Simulation summary

[MACE-MPA-0 (machine-learned potential)] SnMgO2 (P4mm, #99) (remark: doubtful: it includes the strain energy of another functional's geometry): formation energy = -1.9 eV/atom
[HSE06@PBE] ordered AlIn0.5Ga0.5O3 (P-3m1, #164), (0001) in-plane biaxial strain of -0.8%: calculated band-gap energy = 4.2 eV
[PET-OMat-S (machine-learned potential)] SrCd2Ag (P4/mmm): mean atomic volume = 26 Å3/atom
[Stillinger-Weber (force field)] ordered ZnS0.375Se0.375Te0.25 (P3m1, #156): lowest ω_opt(Γ) (< 0 if imaginary) = 29.11 cm^-1
[PBE] Ni3Cu3In2 (R-3m, #166): mass density = 9.041 g/cm³, average nearest-neighbor distance = 2.598 Å, a-axis lattice constant = 4.243 Å, lattice parameter c = 21.08 Å, average In-site bond length (14 nearest neighbors) = 2.784 Å
[non-SCC DFTB (tight binding)] hexagonal diamond (C), (0001) in-plane biaxial strain of -0.8%: harmonic average of the effective mass of holes over crystal directions = 0.586 mₑ, strain energy per atom = 3.265 meV per atom, ⟨σ∥⟩ (tension positive) = -11.72 GPa; vs measured: C (diamond, Fd-3m): hole mass = 1.1 m_e (single crystal, 1e+16 carriers per cm³, 300 K, type IIb, p-type, optical)
[PBEsol] CoPdSi2 (P2_1, #4), +2.4% axial strain in the [100] direction: a-axis lattice constant = 4.711 Å, length of lattice vector b = 4.583 Å, lattice parameter c = 4.569 Å, mass density = 7.462 g/cm³, average nearest-neighbor distance = 2.378 Å, minimum first-shell distance around Co = 2.348 Å
[LDA] VFeN2 (P-4m2, #115): density of electronic states g(E) within roughly 0.2 eV on either side of the Fermi level = 0.925 states/eV per atom, mean Fermi velocity ⟨vF⟩ = 2.018 10⁵ m/s, maximum local spin moment = 0.000 μB
[r2SCAN] Ba2NiAl3O8 (P2_1, #4): maximum local spin moment = 1.960 μB
[PBEsol] Cd5S3Se2 (R3m), +1% biaxial strain in the (0001) plane: strain energy per atom = 1.509 meV per atom, ⟨σ∥⟩ (tension positive) = 0.927 GPa
[PBEsol] Sn3SSeTe (P3m1, #156): C44 = 51.09 GPa, ν_VRH = 0.259, polycrystalline longitudinal elastic wave velocity vl = 3.968 km s⁻¹, transverse elastic wave velocity in the polycrystal = 2.265 km s⁻¹, ΘD (elastic) = 250.5 K
[GW (G₀W₀@PBE)] In2AlP3 (I-4m2, #119): calculated lowest direct band-gap energy E_dir = 1.791 eV